Calculated properties

## ZnAl2Se4 (space group I-4), electrons
HSE06 + SOC results
Seebeck coefficient (1e+18 cm⁻³ doping, 600 K): -391 μV/K
Seebeck coefficient (1e+19 cm⁻³ doping, 600 K): -204 μV/K
Seebeck coefficient (1e+20 cm⁻³ doping, 600 K): -86 μV/K

## monoclinic Sr(IO3)2·H2O (space group C2/c), conduction electrons
r2SCAN + SOC results
Seebeck coefficient (1e+18 cm⁻³ doping, 600 K): -684 μV/K
Seebeck coefficient (1e+19 cm⁻³ doping, 600 K): -486 μV/K
Seebeck coefficient (1e+20 cm⁻³ doping, 600 K): -291 μV/K
Seebeck coefficient (1e+21 cm⁻³ doping, 600 K): -112 μV/K

## monoclinic TlIn3S5 (space group C2/m), conduction electrons
HSE06 + SOC results
Seebeck coefficient (1e+18 cm⁻³ doping, 600 K): -625 μV/K
Seebeck coefficient (1e+19 cm⁻³ doping, 600 K): -428 μV/K
Seebeck coefficient (1e+20 cm⁻³ doping, 600 K): -243 μV/K
Seebeck coefficient (1e+21 cm⁻³ doping, 600 K): -95 μV/K

## AgPdO2 (space group P2/m), holes
HSE06 + SOC results
Seebeck coefficient (1e+18 cm⁻³ doping, 600 K): 711 μV/K
Seebeck coefficient (1e+19 cm⁻³ doping, 600 K): 512 μV/K
Seebeck coefficient (1e+20 cm⁻³ doping, 600 K): 317 μV/K
Seebeck coefficient (1e+21 cm⁻³ doping, 600 K): 138 μV/K

## thenardite-type silver(I) sulfate, conduction electrons
r2SCAN + SOC results
Seebeck coefficient (1e+18 cm⁻³ doping, 600 K): -488 μV/K
Seebeck coefficient (1e+19 cm⁻³ doping, 600 K): -293 μV/K
Seebeck coefficient (1e+20 cm⁻³ doping, 600 K): -120 μV/K

## monoclinic Zr2SeS3 (space group C2/m), hole carriers
r2SCAN + SOC results
remark: The undoped crystal's own electrons and holes change the coefficient by 10 μV/K or more up to 10¹⁹ per cm³ at 900 K, and the second set's often at heavier doping and lower temperature too. Those values hang on the gap, and on giving electrons and holes the same relaxation time. r2SCAN usually makes a gap too narrow. HSE06 gives these bands a gap of 1.26 eV
Seebeck coefficient (1e+18 cm⁻³ doping, 600 K): 640 μV/K
Seebeck coefficient (1e+19 cm⁻³ doping, 600 K): 445 μV/K
Seebeck coefficient (1e+20 cm⁻³ doping, 600 K): 258 μV/K
Seebeck coefficient (1e+21 cm⁻³ doping, 600 K): 91 μV/K

## Sr2Sb2O2Se3 (space group C2/m), holes
r2SCAN + SOC results
remark: The undoped crystal's own electrons and holes change the coefficient by 10 μV/K or more up to 10¹⁸ per cm³ at 900 K, and the second set's often at heavier doping and lower temperature too. Those values hang on the gap, and on giving electrons and holes the same relaxation time. r2SCAN usually makes a gap too narrow. HSE06 gives these bands a gap of 1.12 eV
Seebeck coefficient (1e+18 cm⁻³ doping, 600 K): 516 μV/K
Seebeck coefficient (1e+19 cm⁻³ doping, 600 K): 322 μV/K
Seebeck coefficient (1e+20 cm⁻³ doping, 600 K): 160 μV/K
Seebeck coefficient (1e+21 cm⁻³ doping, 600 K): 61 μV/K

## monoclinic BiAsSe3 (space group P2_1/m), hole carriers
HSE06 + SOC results
Seebeck coefficient (1e+18 cm⁻³ doping, 600 K): 610 μV/K
Seebeck coefficient (1e+19 cm⁻³ doping, 600 K): 441 μV/K
Seebeck coefficient (1e+20 cm⁻³ doping, 600 K): 249 μV/K
Seebeck coefficient (1e+21 cm⁻³ doping, 600 K): 92 μV/K

## monoclinic HfPN3 (space group C2/c), conduction electrons
r2SCAN + SOC results
Seebeck coefficient (1e+18 cm⁻³ doping, 600 K): -679 μV/K
Seebeck coefficient (1e+19 cm⁻³ doping, 600 K): -481 μV/K
Seebeck coefficient (1e+20 cm⁻³ doping, 600 K): -284 μV/K
Seebeck coefficient (1e+21 cm⁻³ doping, 600 K): -93 μV/K

## CsCl-type thallous iodide, conduction electrons
HSE06 + SOC results
Seebeck coefficient (1e+18 cm⁻³ doping, 600 K): -413 μV/K
Seebeck coefficient (1e+19 cm⁻³ doping, 600 K): -222 μV/K
Seebeck coefficient (1e+20 cm⁻³ doping, 600 K): -77 μV/K

## W2SeS3 (space group Pm), electrons
r2SCAN + SOC results
remark: The undoped crystal's own electrons and holes change the coefficient by 10 μV/K or more up to 10¹⁸ per cm³ at 900 K, and the second set's often at heavier doping and lower temperature too. Those values hang on the gap, and on giving electrons and holes the same relaxation time. r2SCAN usually makes a gap too narrow. HSE06 gives these bands a gap of 1.39 eV
Seebeck coefficient (1e+18 cm⁻³ doping, 600 K): -629 μV/K
Seebeck coefficient (1e+19 cm⁻³ doping, 600 K): -432 μV/K
Seebeck coefficient (1e+20 cm⁻³ doping, 600 K): -247 μV/K
Seebeck coefficient (1e+21 cm⁻³ doping, 600 K): -121 μV/K

## monoclinic Ag2CdSnSeS3 (space group Cm), hole carriers
HSE06 + SOC results
Seebeck coefficient (1e+18 cm⁻³ doping, 600 K): 638 μV/K
Seebeck coefficient (1e+19 cm⁻³ doping, 600 K): 441 μV/K
Seebeck coefficient (1e+20 cm⁻³ doping, 600 K): 259 μV/K
Seebeck coefficient (1e+21 cm⁻³ doping, 600 K): 127 μV/K

## tetragonal Zr2Pd2AlSb (space group I-42d), conduction electrons
HSE06 + SOC results
Seebeck coefficient (1e+18 cm⁻³ doping, 600 K): -618 μV/K
Seebeck coefficient (1e+19 cm⁻³ doping, 600 K): -428 μV/K
Seebeck coefficient (1e+20 cm⁻³ doping, 600 K): -238 μV/K
Seebeck coefficient (1e+21 cm⁻³ doping, 600 K): -81 μV/K

## hexagonal CaGaSn (space group P6_3/mmc), hole carriers
r2SCAN + SOC results
remark: The undoped crystal's own electrons and holes change the coefficient by 10 μV/K or more up to 10²⁰ per cm³ at 300 K, up to 10²⁰ at 600 K and up to 10²¹ at 900 K, and the second set's often at heavier doping and lower temperature too. Those values, of which some even have their sign reversed, hang on the overlap, and on giving electrons and holes the same relaxation time. r2SCAN can close a real gap. HSE06 gives these bands no gap
Seebeck coefficient (1e+18 cm⁻³ doping, 600 K): -26 μV/K
Seebeck coefficient (1e+19 cm⁻³ doping, 600 K): -26 μV/K
Seebeck coefficient (1e+20 cm⁻³ doping, 600 K): -22 μV/K
Seebeck coefficient (1e+21 cm⁻³ doping, 600 K): 19 μV/K

## orthorhombic Sr2MgSb2 (space group Cmc2_1), hole carriers
r2SCAN + SOC results
remark: The undoped crystal's own electrons and holes change the coefficient by 10 μV/K or more up to 10¹⁸ per cm³ at 900 K, and the second set's often at heavier doping and lower temperature too. Those values hang on the gap, and on giving electrons and holes the same relaxation time. r2SCAN usually makes a gap too narrow. HSE06 gives these bands a gap of 1.17 eV
Seebeck coefficient (1e+18 cm⁻³ doping, 600 K): 563 μV/K
Seebeck coefficient (1e+19 cm⁻³ doping, 600 K): 367 μV/K
Seebeck coefficient (1e+20 cm⁻³ doping, 600 K): 183 μV/K
Seebeck coefficient (1e+21 cm⁻³ doping, 600 K): 53 μV/K

## pyrochlore-type Pd2In2O7, conduction electrons
r2SCAN + SOC results
remark: The electrons are so heavy that they may hop rather than move in bands, which the calculation assumes
Seebeck coefficient (1e+18 cm⁻³ doping, 600 K): -866 μV/K
Seebeck coefficient (1e+19 cm⁻³ doping, 600 K): -668 μV/K
Seebeck coefficient (1e+20 cm⁻³ doping, 600 K): -470 μV/K
Seebeck coefficient (1e+21 cm⁻³ doping, 600 K): -272 μV/K